Calculated properties

Compound; Symmetry; Case; Method; Remark; Overall reaction energy per removed atom [eV]
MnCl2 (bulk); R-3m; etch reaction MnCl2(s) + CH3SH(g) → MnCl(SCH3)(g) + HCl(g); HSE06-D3(BJ)//r²SCAN+rVV10; only r2SCAN+rVV10 has a lab check's verdict; 3.13
LaCl3(10-10); -; reaction La* + 3 Cl* + 2 THF(g) → La vacancy + LaCl3(THF)2(g) at a top La atom (originally bonded to 8 Cl), 1.96 nm² cell; HSE06-D3(BJ)//r²SCAN+rVV10; not checked against measurements; 2.73
6-fold site of α-AlF3(01-12); -; reaction Al* + 3 F* + SiBr4(g) → Al vacancy + AlF2Br(g) + SiFBr3(g) at a top Al atom (originally bonded to 6 F), surface area of 1.92 nm² per cell; HSE06-D3(BJ)//r²SCAN+rVV10; r2SCAN+rVV10 missed its lab check on which materials etch; 5.04
GaF3 (bulk); R-3c; etch reaction GaF3(s) + 2 CF3COOH(g) → GaF(CF3COO)2(g) + 2 HF(g); rev-vdW-DF2//r²SCAN+rVV10; only r2SCAN+rVV10 has a lab check's verdict; 1.91
HfF4 (bulk); C2/c; etch reaction HfF4(s) + DME(g) → HfF4(DME)(g) (DME = 1,2-dimethoxyethane); r²SCAN+rVV10; -; 1.21
ZrF4 (bulk); C2/c; etch reaction ZrF4(s) + 2 CH3COOH(g) → ZrF2(CH3COO)2(g) + 2 HF(g); RPBE//r²SCAN+rVV10; only r2SCAN+rVV10 has a lab check's verdict; 1.07
Ga2O3 (bulk); C2/m; etch reaction 1/2 Ga2O3(s) + 3 CH3SH(g) → Ga(SCH3)3(g) + 1.5 H2O(g); RPBE//r²SCAN+rVV10; only r2SCAN+rVV10 has a lab check's verdict; -0.24
AgCl(100); -; reaction Ag* + Cl* + C2H6(g) → Ag vacancy + Ag(C2H5)(g) + HCl(g) at a top Ag atom (originally bonded to 4 Cl), surface area of 1.81 nm² per cell; ωB97M-V//r²SCAN+rVV10; "r2SCAN+rVV10 missed its lab check on which materials etch; the whole slab distorted, so it may not be the real surface"; 4.88
CaF2 (bulk); Fm-3m; etch reaction CaF2(s) + HI(g) → CaFI(g) + HF(g); RPBE//r²SCAN+rVV10; only r2SCAN+rVV10 has a lab check's verdict; 2.90
LaF3(0001); -; reaction La* + 3 F* + 3 CH3SH(g) → La vacancy + La(SCH3)3(g) + 3 HF(g) at a top La atom (originally bonded to 9 F), 1.33 nm² cell; HSE06-D3(BJ)//r²SCAN+rVV10; r2SCAN+rVV10 missed its lab check on which materials etch; 8.30
bulk-phase Ni; Fm-3m; etch reaction Ni(s) + 2 CH3COOH(g) → Ni(CH3COO)2(g) + H2(g); RPBE//r²SCAN+rVV10; "only r2SCAN+rVV10 has a lab check's verdict; a structure isn't fully relaxed; another spin state is close in energy"; 1.30
YF3(010); -; reaction Y* + 3 F* + 2 CH3OH(g) → Y vacancy + YF(OCH3)2(g) + 2 HF(g) at a top Y atom (originally bonded to 8 F), surface area of 1.66 nm² per cell; HSE06-D3(BJ)//r²SCAN+rVV10; r2SCAN+rVV10 missed its lab check on which materials etch; 7.05
bare Cu2O(111); -; reaction Cu* + H(Me2amd)(g) → Cu vacancy holding 1 H + Cu(Me2amd)(g) (Me2amd = N,N'-dimethylacetamidinate) at a top Cu atom (originally bonded to 1 O), 1.24 nm² cell; r²SCAN+rVV10; "this method missed its lab check on which materials etch; its electronic state is in doubt"; 2.58
MgF2(110); -; reaction Mg* + 2 F* + Zn(C2H5)2(g) → Mg vacancy + MgF(C2H5)(g) + ZnF(C2H5)(g) at a top Mg atom (originally bonded to 5 F), surface area of 1.58 nm² per cell; RPBE//r²SCAN+rVV10; r2SCAN+rVV10 missed its lab check on which materials etch; 5.17
HfF4(-111); -; reaction Hf* + 4 F* + 4 Si(CH3)3(OCH3)(g) → Hf vacancy + Hf(OCH3)4(g) + 4 SiF(CH3)3(g) at a top Hf atom (originally bonded to 6 F), surface area of 1.78 nm² per cell; rev-vdW-DF2//r²SCAN+rVV10; r2SCAN+rVV10 missed its lab check on which materials etch; 2.11
HfO2(-111) (monoclinic, fluorinated surface, 18.3 F/nm²); -; "reaction Hf* + 4 F* + 4 iPrOH(g) → Hf vacancy + Hf(OiPr)4(g) + 4 HF(g) at a top Hf atom (originally bonded to 6 F; already out on the surface, 6.3 Å from its lattice site), reconstructed surface, 1.31 nm² cell"; r²SCAN+rVV10; "this method missed its lab check on which materials etch; the surface has many rebuilt forms, and lower ones may exist; the surface is metastable, as it has a lower form"; 4.37
CdF2(111); -; reaction Cd* + 2 F* + SiH4(g) → Cd vacancy + CdHF(g) + SiH3F(g) at a top Cd atom (originally bonded to 7 F), 1.50 nm² cell; ωB97M-V//r²SCAN+rVV10; r2SCAN+rVV10 missed its lab check on which materials etch; 3.51
(111) crystal plane of beta-phase PbF2, as a surface; -; reaction Pb* + 2 F* + PMe3(g) → Pb vacancy + PbF2(PMe3)(g) at a top Pb atom (originally bonded to 7 F), surface area of 1.35 nm² per cell; r²SCAN+rVV10; "not checked against measurements; the vacancy's form may be peculiar to r2SCAN+rVV10"; 1.79
clean Y2O3(111) surface of the bixbyite phase; -; reaction Y* + 3 HCl(g) + THF(g) → Y vacancy holding 3 H + YCl3(THF)(g) at a top Y atom (originally bonded to 5 O), surface area of 1.94 nm² per cell; r²SCAN+rVV10; not checked against measurements; -1.79